SrY2Te4 (#63), (110) facet, thickness t = 8.3 Å / HSE12 / calculated bandgap: 2.6 eV
MoWO6 (P4mm), neutral Mo vacancy, 32-atom cell / DFT (PBEsol) (remark: doubtful: the moment doesn't fit the electron count, so bands are partly filled on this k-mesh) / total magnetic moment per cell: 0.825 μB / largest atomic spin magnetic moment: 0.127 μB
MnRu2As (Fm-3m) / DFT-LDA / density of electronic states g(E) within roughly 0.4 eV on either side of the Fermi level: 0.692 states/eV per atom / spin polarisation near the Fermi level: 55.32 % / largest atomic spin magnetic moment: 3.157 μB
Nb2Sn2Te5SSe2 (#8) / DFT-LDA (remark: doubtful: it includes the strain energy of another functional's geometry) / formation energy per atom: -0.4 eV/atom
Fe2Pd3Au (#123), (110) facet, thickness t = 5.8 Å / DFT-LDA / work function: 5.0 eV
infinite-layer CaCuO2, Ge-for-Cu substitution (Ge_Cu), sublattice concentration 1/8 / DFT (PBEsol) (remark: doubtful) / substitution energy E_sub: -1.2 eV
Mg3La3PdAu2 (#189), (10-10) facet, thickness t = 20.1 Å / hybrid DFT (HSE06) (remark: doubtful: it includes the strain energy of another functional's geometry) / surface energy: 1.0 J/m^2
Cd4SSe3 (#12), (010) facet, thickness t = 7.9 Å / hybrid DFT (HSE06) / electron affinity (EA): 4.6 eV